First-principles data

According to r²SCAN+rVV10, an O atom (bonded to H and C; accepting an H bond from O, donating an H bond to O) of intact adsorbed acetic acid on hydroxylated α-Al2O3(0001), with 5.1 terminal OH and 5.1 bridging OH per nm² (coverage 0.73 per nm²) (remark: a bond of the surface opens) has an oxygen–hydrogen bond length of 1.07 Å, an oxygen–carbon bond length of 1.29 Å, a H···A distance as acceptor A in O–H···A of 2.26 Å, a H···acceptor distance of the hydrogen bond donated to O of 1.45 Å and a z − z(top heavy atom of the adsorbate-free surface) of 1.1 Å.
According to r²SCAN+rVV10, a surface O atom (bonded to H and Si, and to Zr of the adsorbate; 0.1 Å above the adsorbate-free surface's top heavy atom) beside the adsorbed product of the step O-Zr(NMe2)3* + H → O-Zr(NMe2)2(NMeCH2)* + H2 (earlier: Zr(NMe2)4 binds at O-H and loses NMe2 as HNMe2) on (101) surface of α-cristobalite SiO2 with a single-silanol density of 4.9 nm⁻² (adsorbed at a surface density of 0.61 × 10¹⁴ per cm²) (remark: the product may have lower forms) has an oxygen–hydrogen bond length of 0.97 Å, an oxygen–silicon bond length of 1.65 Å and a distance from surface O to the bonded Zr atom of the adsorbate of 2.53 Å.